First-principles data

r2SCAN predicts that an O atom (bonded to 1 In, 2 Ga and 1 Zn; 3.55 Å from the defect) at interstitial H (charge -1; as H on metal; nearest metals Zn at 1.7 Å, Ga at 1.8 Å, Zn at 2.7 Å, Ga at 2.9 Å and Zn at 3.0 Å) in InGaZnO4 in the amorphous state (remark: such values missed their lab check; a learned potential made the glass; usually not the lowest form at this charge) has an electric quadrupole coupling constant C_Q of the O-17 nucleus of 1.02 MHz and a quadrupole asymmetry parameter η of 0.53.
r2SCAN predicts that an O atom (neighbours Zn at 1.88 Å (which has 3 O), In at 2.12 Å (5 O), In at 2.19 Å (5 O); 2.44 Å from the defect) at an O vacancy (charge +2; the missing O was bonded to 1 In and 3 Zn; nearest metals In at 2.1 Å, Zn at 2.3 Å, Zn at 2.5 Å, Zn at 2.8 Å and Ga at 3.4 Å) in amorphous In-Ga-Zn oxide (In:Ga:Zn = 1:1:2) (remark: such values missed their lab check; a learned potential made the glass) has an electric quadrupole coupling constant C_Q of the O-17 nucleus of 6.44 MHz and a quadrupole asymmetry parameter η of 0.39.
HSE06 on r2SCAN geometries predicts that an O atom (bonded to 3 Ga at 1.81 to 2.02 Å) in Ga2O3 in the amorphous state (melt-quench model no. 1, without defects) (remark: such values missed their lab check; a learned potential made the glass) has an electric quadrupole coupling constant C_Q of the O-17 nucleus of 5.51 MHz.
LAK on r2SCAN geometries gives an O atom (bonded to 1 Ga and 3 Zn; 2.82 Å from the defect) at interstitial H (charge -1; as H on metal; nearest metals Ga at 1.7 Å, Ga at 1.7 Å, Ga at 2.8 Å, Ga at 3.1 Å and Zn at 3.3 Å) in amorphous In-Ga-Zn oxide (In:Ga:Zn = 2:1:1) (remark: such values missed their lab check; a learned potential made the glass; usually not the lowest form at this charge; the sign means little, as η is near 1) an electric quadrupole coupling constant C_Q of the O-17 nucleus of 2.10 MHz.
r2SCAN gives an O atom (bonded to 4 In; to 3 In without the defect; 2.89 Å from the defect) at interstitial H (charge -1; as H on metal; nearest metals In at 1.7 Å, In at 2.0 Å, In at 3.0 Å, In at 3.1 Å and In at 3.1 Å) in In2O3 in the amorphous state (remark: such values missed their lab check; a learned potential made the glass; usually not the lowest form at this charge; includes a lasting rearrangement of the glass; the sign means little, as η is near 1) an electric quadrupole coupling constant C_Q of the O-17 nucleus of -2.00 MHz and a quadrupole asymmetry parameter η of 0.92.
r2SCAN with semicore states predicts that an O atom (bonded to 2 Ga and 1 Zn at 1.84 to 1.91 Å) in amorphous In-Ga-Zn oxide (In:Ga:Zn = 1:4:1) (defect-free, quenched sample 1) (remark: such values missed their lab check; a learned potential made the glass) has an electric quadrupole coupling constant C_Q of the O-17 nucleus of 5.12 MHz.
r2SCAN with semicore states gives an O atom (bonded to 1 In and 2 Ga at 1.81 to 2.09 Å) in amorphous In-Ga-Zn-O (In:Ga:Zn = 1:3:2) (melt-quench model no. 4, without defects) (remark: such values missed their lab check; a learned potential made the glass) an electric quadrupole coupling constant C_Q of the O-17 nucleus of 5.92 MHz.
r2SCAN with semicore states predicts that an O atom (bonded to 3 In and 1 Ga at 1.99 to 2.58 Å) in amorphous In-Ga-Zn-O (In:Ga:Zn = 2:2:1) (melt-quench model no. 5, without defects) (remark: such values missed their lab check; a learned potential made the glass) has an electric quadrupole coupling constant C_Q of the O-17 nucleus of 3.29 MHz.
r2SCAN gives an O atom (bonded to 2 In and 1 Ga at 1.84 to 2.11 Å) in amorphous In-Ga-Zn-O (In:Ga:Zn = 3:1:1) (melt-quench model no. 3, without defects) (remark: such values missed their lab check; a learned potential made the glass) an electric quadrupole coupling constant C_Q of the O-17 nucleus of 4.42 MHz and a quadrupole asymmetry parameter η of 0.68.
LAK on r2SCAN geometries predicts that an O atom (bonded to 1 Ga and 3 Zn; 2.83 Å from the defect) at an O vacancy (charge +2; the missing O was bonded to 1 In and 3 Zn; nearest metals Zn at 1.9 Å, Zn at 2.1 Å, In at 2.2 Å, Zn at 2.5 Å and Zn at 3.6 Å) in amorphous In-Ga-Zn oxide (In:Ga:Zn = 1:1:4) (remark: such values missed their lab check; a learned potential made the glass) has an electric quadrupole coupling constant C_Q of the O-17 nucleus of -3.82 MHz.
HSE06 on r2SCAN geometries gives an O atom (bonded to 1 In and 2 Ga; 3.44 Å from the defect) (the lower in coupling of 2 such) at an O vacancy (charge +2; the missing O was bonded to 1 In and 2 Ga; nearest metals Ga at 1.7 Å, Ga at 1.9 Å, In at 2.2 Å, In at 3.2 Å and Ga at 3.5 Å) in amorphous In-Ga oxide (In:Ga = 1:2) (remark: such values missed their lab check; a learned potential made the glass) an electric quadrupole coupling constant C_Q of the O-17 nucleus of 5.11 MHz.
LAK on r2SCAN geometries gives an O atom (bonded to 2 In, 1 Ga and 1 Zn; to 1 In, 1 Ga and 1 Zn without the defect; 3.27 Å from the defect) at an O vacancy holding one H (charge +1; as H on metal; the missing O was bonded to 3 In; nearest metals In at 2.0 Å, In at 2.3 Å, In at 2.5 Å, Zn at 3.6 Å and In at 3.7 Å) in amorphous In-Ga-Zn-O (In:Ga:Zn = 3:1:2) (remark: such values missed their lab check; a learned potential made the glass) an electric quadrupole coupling constant C_Q of the O-17 nucleus of -3.29 MHz.
r2SCAN predicts that an O atom (bonded to 3 Zn; to 4 Zn without the defect; 3.17 Å from the defect) at an O vacancy (charge 0; the missing O was bonded to 1 Ga and 3 Zn; nearest metals Zn at 1.5 Å, Ga at 1.7 Å, Zn at 2.0 Å, Zn at 3.1 Å and Zn at 3.2 Å) in amorphous Ga-Zn-O with Ga:Zn = 1:2 (remark: such values missed their lab check; a learned potential made the glass; the sign means little, as η is near 1) has an electric quadrupole coupling constant C_Q of the O-17 nucleus of -4.10 MHz and a quadrupole asymmetry parameter η of 0.93.
HSE06 on r2SCAN geometries predicts that an O atom (bonded to 3 In and 1 Ga; 2.67 Å from the defect) at interstitial H (charge +1; as a hydroxyl; nearest metals In at 2.5 Å, In at 2.7 Å, Ga at 2.7 Å, In at 2.8 Å and In at 2.9 Å) in amorphous In-Ga-Zn-O (In:Ga:Zn = 10:1:1) (remark: such values missed their lab check; a learned potential made the glass; includes a lasting rearrangement of the glass) has an electric quadrupole coupling constant C_Q of the O-17 nucleus of -2.09 MHz.
LAK on r2SCAN geometries predicts that an O atom (bonded to 1 In and 3 Zn; to 1 In and 4 Zn without the defect; 2.94 Å from the defect) at interstitial H (charge +1; as a hydroxyl; nearest metals Zn at 2.5 Å, In at 2.6 Å, Zn at 2.6 Å, Zn at 2.6 Å and Zn at 2.6 Å) in amorphous In-Zn-O with In:Zn = 1:3 (remark: such values missed their lab check; a learned potential made the glass) has an electric quadrupole coupling constant C_Q of the O-17 nucleus of 3.65 MHz.
r2SCAN predicts that an O atom (bonded to 1 In and 3 Ga at 1.92 to 2.19 Å) in amorphous In-Ga-O with In:Ga = 1:1 (melt-quench model no. 1, without defects) (remark: such values missed their lab check; a learned potential made the glass; the sign means little, as η is near 1) has an electric quadrupole coupling constant C_Q of the O-17 nucleus of -1.56 MHz and a quadrupole asymmetry parameter η of 0.95.